First-principles data

| formula | case | theory | remark | result |
|---|---|---|---|---|
| Rh(CH₂CHCH₂)₂(CH₂CHCH)* → Rh(CH₂CHCH₂)₂* + CH₂CHCH* on Rh(211) | - | harmonic transition-state theory on RPBE//rev-vdW-DF2 | the saddle is mainly another motion than the bond's breaking | log10 of the forward rate constant in s⁻¹ (200 °C) 12.2; log10 of the forward rate constant in s⁻¹ (300 °C) 12.4; log10 of the forward rate constant in s⁻¹ (400 °C) 12.5; log10 of the backward rate constant in s⁻¹ (300 °C, per site at unit coverages) 7.3 |
| amorphous Ta₂O₅ surface with an OH density of 4.7 nm⁻² | reaction [C2H5O]* + HfCl4 → Cl* + [C2H5O]HfCl3 at a full inhibitor layer of ethanol (bound by EtOH + OH* → C2H5O* + H2O; 4.7 per nm²), 10 Pa gas pressure, 1.27 nm² cell | transition-state theory on r²SCAN+rVV10 | not checked against measurements; from a constrained structure, not a true saddle; in the adsorbed product the ligand only bridges to the surface; one patch of a glass that a learned potential made; the products lie above the transition state; the slab has a lower form; the top may be a constrained point on the way into the layer; with estimated vibrations | log10 of the net rate per site in s⁻¹, ignoring competing reactions (150 °C) 1.9; log10 of the net rate per site in s⁻¹, ignoring competing reactions (250 °C) 1.4; log10 of the net rate per site in s⁻¹, ignoring competing reactions (350 °C) 1.1 |
| AlCl₃(a) → AlCl₂(a) + Cl(a) on the Mo(321) facet | - | rev-vdW-DF2 | it probably has a faster way to split | Al-Cl distance in the transition state (breaking bond) 2.52 Å; magnitude of the transition state's imaginary frequency (rigid slab) 105 cm-1; net Bader charge on the adsorbate in the transition state -0.67 e; zero-point correction to the forward barrier -0.01 eV |
| InGaZnO₄ in a low-density amorphous state at 5.53 g/cm³ | O atom (neighbours Ga at 1.84 Å (which has 3 O), Zn at 1.95 Å (4 O), In at 2.16 Å (6 O); 3.06 Å from the defect) at an O vacancy (charge 0; the missing O was bonded to 1 In, 2 Ga and 1 Zn; nearest metals Ga at 1.7 Å, Zn at 1.8 Å, In at 2.4 Å, Ga at 2.5 Å and Ga at 3.4 Å), 1 eV broadening applied, energy calibrant: measured ZnO peak | r²SCAN with a full core hole | not checked against measurements; a learned potential made the glass | peak cross-section of the O K-edge absorption (1st of 4 peaks) 0.68 Mb; peak cross-section of the O K-edge absorption (2nd of 4 peaks) 0.79 Mb; peak cross-section of the O K-edge absorption (3rd of 4 peaks) 0.77 Mb; peak cross-section of the O K-edge absorption (4th of 4 peaks) 0.57 Mb |